interface between NbC and H-terminated diamond(111) by r2SCAN with HSE06 band edges (remark: this method failed its lab check) -> electron Schottky barrier 4.58 eV, hole Schottky barrier 0.72 eV
P4/nmm InBi(001) on P-4m2 Ga2AsP(001) [zincblende (100)] by r2SCAN+rVV10 with HSE06 band edges (remark: this method failed a lab check: a barrier's change between two metals on one substrate) -> electron Schottky barrier 1.48 eV, hole Schottky barrier 0.28 eV
interface between HfNi2Si2 and Si(001) by r2SCAN with HSE06 band edges (remark: this method failed its lab check) -> electron Schottky barrier 0.53 eV, hole Schottky barrier 0.59 eV
interface between ZrZn and AlN(0001) by r2SCAN with HSE06 band edges (remark: this method failed its lab check) -> electron Schottky barrier 2.47 eV, hole Schottky barrier 3.14 eV
LaC2 on Si(111) by r2SCAN with HSE06 band edges (remark: this method failed its lab check) -> electron Schottky barrier 0.23 eV, hole Schottky barrier 0.89 eV
RuB2 on AlGaN2(10-10) by r2SCAN with HSE06 band edges (remark: this method failed its lab check) -> electron Schottky barrier 1.37 eV, hole Schottky barrier 2.81 eV
interface between HfNi2Ga and In2AsP(001) by r2SCAN with HSE06 band edges (remark: this method failed its lab check) -> electron Schottky barrier -0.15 eV, hole Schottky barrier 0.90 eV
interface between PtCoO2 and ZnS(110) by r2SCAN with HSE06 band edges (remark: this method failed its lab check) -> electron Schottky barrier 2.17 eV, hole Schottky barrier 1.19 eV